Relaxed structures from a DFT study of K on Al's site in GaAlSb2 (P-4m2)

They can include metastable forms and reference structures, such as a clean host or a free molecule. Learned potentials proposed many of the starting structures, and made any amorphous part.

A periodic cell (Al11Ga12KSb24, charge -2), relaxed in HSE06:
48
Lattice="-4.3383 -8.6766 -6.1288 4.3383 -8.6766 6.1288 -8.6766 4.3383 6.1288" pbc="T T T"
Al -6.461 -6.598 -3.211
K -2.047 -5.598 -2.609
Sb -2.18 -12.95 -1.563
Sb -6.48 -8.701 -1.556
Sb -6.467 -4.45 -1.631
Sb -2.136 -8.584 -1.527
Sb -2.163 -3.195 -0.692
Ga -8.612 -4.423 -0.096
Ga -0.051 -13.159 -0.002
Ga -4.274 -8.781 -0.031
Ga -0.043 -8.79 0.014
Ga -4.402 -4.366 0.058
Sb -8.683 -2.31 1.403
Sb 0.065 -15.298 1.493
Sb 0.012 -10.961 1.516
Sb -4.362 -10.919 1.531
Sb -8.67 -6.559 1.489
Sb -4.335 -6.593 1.498
Sb 0.018 -6.552 1.488
Sb -4.405 -2.17 1.607
Sb 0.116 -2.123 1.621
Al -2.16 -10.908 3.04
Al -6.509 -6.566 3.039
Al -2.151 -6.525 3.019
Al -6.613 -2.195 3.019
Al -2.147 -2.183 3.032
Al -6.534 -10.906 3.059
Al -10.758 -6.387 3.152
Sb -2.141 -8.703 4.523
Sb 2.169 -8.566 4.519
Sb -6.524 -13.088 4.569
Sb -6.526 -8.731 4.586
Sb -6.557 -4.383 4.563
Sb -2.184 -4.361 4.568
Sb -6.538 -0.031 4.566
Ga -4.29 -8.821 6.066
Ga 0.013 -8.734 6.097
Ga 4.297 -8.716 6.095
Ga -4.375 -4.401 6.08
Ga -0.009 -4.389 6.104
Ga -4.332 -0.047 6.073
Ga -8.596 0.044 6.225
Sb -4.363 -6.604 7.583
Sb -0.026 -6.568 7.618
Sb -4.342 -2.218 7.604
Al -2.208 -6.548 9.142
Al -6.504 -6.429 9.167
Al -6.508 -2.065 9.155

A periodic cell (Al11Ga12KSb24, charge -1, atomic moments summing to 0.5 μB), relaxed in HSE06:
48
Lattice="-4.3383 -8.6766 -6.1288 4.3383 -8.6766 6.1288 -8.6766 4.3383 6.1288" pbc="T T T"
Al -6.446 -6.566 -3.197
K -2.018 -5.917 -2.427
Sb -2.171 -13.063 -1.555
Sb -6.487 -8.677 -1.554
Sb -6.482 -4.411 -1.62
Sb -2.162 -8.832 -1.47
Sb -2.157 -3.386 -0.838
Ga -8.619 -4.374 -0.066
Ga -0.029 -13.15 -0.003
Ga -4.316 -8.777 -0.001
Ga -0.019 -8.805 0.004
Ga -4.455 -4.321 0.094
Sb -8.659 -2.242 1.411
Sb 0.091 -15.267 1.524
Sb 0.009 -10.96 1.521
Sb -4.316 -6.568 1.503
Sb 0.014 -6.554 1.466
Sb -8.646 -6.535 1.486
Sb -4.372 -10.907 1.562
Sb -4.358 -2.126 1.608
Sb 0.097 -2.098 1.622
Al -2.159 -10.876 3.045
Al -6.495 -6.551 3.046
Al -2.132 -6.503 3.02
Al -6.588 -2.185 3.013
Al -6.537 -10.892 3.083
Al -10.752 -6.542 3.11
Al -2.127 -2.175 3.069
Sb -2.132 -8.675 4.524
Sb -6.516 -13.071 4.588
Sb -6.512 -8.71 4.591
Sb 2.172 -8.639 4.555
Sb -6.533 -4.367 4.564
Sb -2.161 -4.356 4.58
Sb -6.518 -0.014 4.563
Ga -4.283 -8.777 6.058
Ga 0.004 -8.696 6.109
Ga 4.32 -8.677 6.117
Ga -4.352 -4.377 6.091
Ga 0.005 -4.369 6.12
Ga -4.328 -0.023 6.087
Ga -8.546 0.072 6.255
Sb -4.333 -6.577 7.584
Sb -0.015 -6.54 7.638
Sb -4.331 -2.203 7.611
Al -6.495 -6.456 9.121
Al -6.502 -2.155 9.142
Al -2.195 -6.526 9.159

A periodic cell (Al11Ga12KSb24), relaxed in HSE06:
48
Lattice="-4.3383 -8.6766 -6.1288 4.3383 -8.6766 6.1288 -8.6766 4.3383 6.1288" pbc="T T T"
Al -6.435 -6.508 -3.195
K -2.07 -6.346 -1.923
Sb -6.505 -8.66 -1.597
Sb -6.509 -4.362 -1.593
Sb -2.151 -13.124 -1.529
Sb -2.179 -9.301 -1.295
Sb -2.158 -3.445 -1.082
Ga -4.4 -8.758 0.004
Ga -8.645 -4.27 -0.019
Ga -4.43 -4.234 0.043
Sb -8.599 -6.515 1.43
Sb -0.015 -6.512 1.423
Sb -0.006 -10.93 1.505
Sb -4.286 -6.516 1.456
Sb -8.812 -2.18 1.549
Sb 0.184 -15.2 1.632
Sb -4.379 -10.898 1.562
Sb -4.376 -2.101 1.609
Sb 0.065 -2.08 1.584
Al -10.741 -6.682 2.945
Al -2.163 -10.851 3.044
Al -6.473 -6.536 3.018
Al -2.135 -6.517 3.018
Al -6.618 -2.153 2.996
Al -6.548 -10.87 3.086
Al -2.138 -2.168 3.051
Sb -2.151 -8.678 4.55
Sb -6.51 -4.345 4.527
Sb -2.146 -4.347 4.546
Sb -6.508 -13.039 4.599
Sb -6.492 -8.682 4.579
Sb 2.189 -8.691 4.622
Sb -6.517 0.009 4.552
Ga -8.658 -8.799 6.135
Ga -4.301 -8.775 6.096
Ga -0.012 -8.68 6.122
Ga -8.635 -4.443 6.117
Ga -0.004 -4.356 6.108
Ga -4.328 -4.337 6.051
Ga -4.329 -0.012 6.058
Ga -8.648 -12.932 6.162
Ga -8.579 0.137 6.184
Sb -4.276 -6.523 7.538
Sb -0.003 -6.512 7.641
Sb -4.329 -2.184 7.597
Al -6.459 -6.439 8.987
Al -6.51 -2.216 9.108
Al -2.177 -6.493 9.167

A periodic cell (Al11Ga12KSb24, charge -2), relaxed in DD-RSH-CAM:
48
Lattice="-4.3383 -8.6766 -6.1288 4.3383 -8.6766 6.1288 -8.6766 4.3383 6.1288" pbc="T T T"
Al -6.488 -6.596 -3.213
K -2.03 -5.692 -2.66
Sb -6.429 -4.434 -1.679
Sb -2.168 -12.942 -1.572
Sb -6.502 -8.699 -1.555
Sb -2.163 -8.639 -1.464
Sb -2.131 -3.257 -0.764
Ga -8.595 -4.405 -0.193
Ga -0.03 -13.14 -0.006
Ga -4.329 -8.812 0.004
Ga -0.009 -8.713 0.001
Ga -4.358 -4.346 0.016
Ga 0.077 -4.314 0.123
Sb -8.61 -2.319 1.36
Sb 0.01 -15.262 1.488
Sb 0.028 -10.915 1.506
Sb -4.333 -6.576 1.497
Sb -8.675 -6.504 1.485
Sb 0.023 -6.536 1.538
Sb -4.371 -10.93 1.573
Sb -4.378 -2.202 1.625
Sb 0.11 -2.119 1.632
Al -6.558 -10.91 3.047
Al -2.139 -10.881 3.026
Al -6.514 -6.53 3.019
Al -2.16 -6.528 3.033
Al -6.582 -2.185 3.013
Al 2.172 -6.417 3.067
Al -2.138 -2.185 3.05
Al -10.771 -6.379 3.154
Sb -6.534 -13.086 4.536
Sb -6.559 -8.72 4.532
Sb -2.165 -8.701 4.532
Sb 2.17 -8.577 4.546
Sb -6.525 -4.369 4.562
Sb -2.174 -4.364 4.579
Sb -6.541 -0.032 4.58
Ga -4.375 -8.841 6.031
Ga -0.006 -8.792 6.124
Ga 4.331 -8.685 6.121
Ga -4.354 -4.455 6.121
Ga 0.006 -4.365 6.117
Ga -4.338 -0.014 6.115
Sb -4.38 -6.642 7.606
Sb -0.046 -6.576 7.62
Sb -4.362 -2.224 7.616
Al -2.215 -6.566 9.143
Al -6.516 -6.405 9.171

A periodic cell (Al11Ga12KSb24, charge -1, atomic moments summing to 0.7 μB), relaxed in DD-RSH-CAM with forces of up to 0.17 eV/Å left:
48
Lattice="-4.3383 -8.6766 -6.1288 4.3383 -8.6766 6.1288 -8.6766 4.3383 6.1288" pbc="T T T"
Al -6.451 -6.572 -3.175
K -2.007 -6.044 -2.466
Sb -6.51 -4.414 -1.607
Sb -2.155 -13.07 -1.548
Sb -6.501 -8.693 -1.548
Sb -2.157 -8.917 -1.406
Sb -2.17 -3.476 -0.906
Ga -8.715 -4.342 -0.093
Ga -0.002 -13.145 -0.004
Ga -4.342 -8.818 0.005
Ga -0.012 0.002 0.006
Ga -4.482 -4.283 0.109
Sb -8.582 -2.205 1.392
Sb 0.047 -15.253 1.519
Sb 0.041 -10.928 1.524
Sb -4.306 -6.561 1.497
Sb 0.037 -6.551 1.526
Sb -8.646 -6.504 1.5
Sb -4.346 -10.917 1.593
Sb -4.321 -2.091 1.597
Sb 0.115 -2.13 1.616
Al -6.481 -6.557 3.032
Al -2.137 -6.504 3.027
Al -6.539 -2.166 2.998
Al -6.518 -10.898 3.077
Al -2.123 -10.893 3.05
Al -10.746 -6.56 3.116
Al -2.102 -2.174 3.067
Sb -2.193 -8.678 4.502
Sb -6.541 -4.358 4.518
Sb -6.557 -13.078 4.558
Sb -6.506 -8.714 4.569
Sb 2.171 -8.649 4.564
Sb -2.159 -4.353 4.574
Sb -6.527 -0.019 4.573
Ga -0.06 -8.681 6.035
Ga -4.396 -4.343 6.039
Ga -4.323 -8.702 6.106
Ga -8.666 -4.395 6.134
Ga 0.01 -4.352 6.131
Ga -4.339 0.001 6.123
Ga -8.58 0.019 6.253
Sb -0.009 -6.55 7.634
Sb -4.325 -6.515 7.611
Sb -4.319 -2.194 7.622
Al -6.486 -6.442 9.135
Al -2.172 -6.543 9.157
Al -6.465 -2.167 9.175

A periodic cell (Al11Ga12KSb24), relaxed in DD-RSH-CAM:
48
Lattice="-4.3383 -8.6766 -6.1288 4.3383 -8.6766 6.1288 -8.6766 4.3383 6.1288" pbc="T T T"
Al -6.461 -6.539 -3.164
K -2.048 -6.361 -2.021
Sb -6.497 -8.69 -1.569
Sb -6.514 -4.375 -1.593
Sb -2.156 -13.136 -1.547
Sb -2.154 -9.298 -1.31
Sb -2.226 -3.48 -1.117
Ga -4.359 -8.813 0.004
Ga -8.655 -4.213 -0.014
Ga -4.484 -4.259 0.101
Sb -8.601 -6.491 1.446
Sb -0.003 -6.477 1.437
Sb 0.011 -10.909 1.493
Sb -4.283 -6.551 1.473
Sb -8.715 -2.131 1.537
Sb 0.126 -15.175 1.647
Sb -4.352 -10.923 1.585
Sb -4.346 -2.086 1.598
Sb 0.08 -2.09 1.588
Al -2.133 -10.873 3.045
Al -10.736 -6.691 2.951
Al -6.476 -6.558 3.018
Al -2.127 -6.508 3.014
Al -6.56 -2.137 3.001
Al -6.527 -10.887 3.079
Al -2.121 -2.174 3.055
Sb -2.186 -8.678 4.511
Sb -6.54 -4.349 4.496
Sb -6.501 -13.038 4.596
Sb -6.502 -8.703 4.571
Sb 2.209 -8.697 4.626
Sb -2.157 -4.352 4.551
Sb -6.521 0.011 4.57
Ga -0.052 -8.677 6.047
Ga -4.391 -4.341 6.021
Ga -8.675 -8.815 6.129
Ga -4.323 -8.71 6.114
Ga -8.653 -4.382 6.125
Ga 0.002 -4.359 6.124
Ga -4.331 -0.006 6.108
Ga -8.649 0.157 6.138
Ga -8.607 -12.897 6.207
Sb -4.275 -6.492 7.574
Sb -0.006 -6.536 7.637
Sb -4.321 -2.201 7.609
Al -6.463 -6.434 8.992
Al -6.492 -2.228 9.113
Al -2.155 -6.504 9.177

A periodic cell (Al11Ga12KSb24, atomic moments summing to 1.3 μB), relaxed in DD-RSH-CAM with forces of up to 0.13 eV/Å left:
48
Lattice="-4.3383 -8.6766 -6.1288 4.3383 -8.6766 6.1288 -8.6766 4.3383 6.1288" pbc="T T T"
Al -6.467 -6.585 -3.171
Al -2.155 -10.833 -2.949
Sb -6.509 -4.424 -1.612
Sb -2.177 -13.042 -1.533
Sb -6.511 -8.689 -1.536
Sb -2.187 -8.744 -1.445
Sb -2.215 -3.664 -0.998
Ga -0.029 -13.145 0.02
Ga -4.344 -8.798 0.011
Ga -0.024 -8.71 0.011
Ga -8.675 -4.506 -0.034
Ga -0.019 0.004 0.014
Ga -4.497 -4.292 0.114
Ga 0.069 -4.307 0.127
Sb -8.059 -2.249 1.11
Sb 0.056 -15.252 1.547
Sb -0.018 -10.914 1.526
Sb -4.356 -6.555 1.513
Sb 0.002 -6.533 1.537
Sb -4.386 -10.913 1.58
Sb -8.696 -6.57 1.596
Sb -4.321 -2.098 1.591
Sb 0.062 -2.123 1.62
Al 2.117 -10.77 3.039
Al -2.184 -6.485 3.022
Al -6.545 -10.902 3.084
Al -2.188 -10.888 3.053
Al -6.496 -6.567 3.065
Al 2.161 -6.489 3.064
Al -2.129 -2.175 3.092
Al -6.419 -2.171 3.16
K -10.27 -1.664 3.231
Sb -2.203 -8.669 4.509
Sb -6.536 -13.069 4.602
Sb -6.538 -8.727 4.601
Sb 2.154 -8.641 4.586
Sb -6.559 -4.39 4.575
Sb -2.18 -4.356 4.586
Sb -6.535 0.018 4.615
Ga -4.345 -8.659 6.098
Ga -0.065 -8.668 6.052
Ga -4.393 -4.354 6.056
Ga -0.002 -4.354 6.129
Ga -4.331 -0.015 6.134
Sb -0.032 -6.54 7.644
Sb -4.361 -2.209 7.646
Sb -4.37 -6.523 7.664
Al -2.187 -6.523 9.174
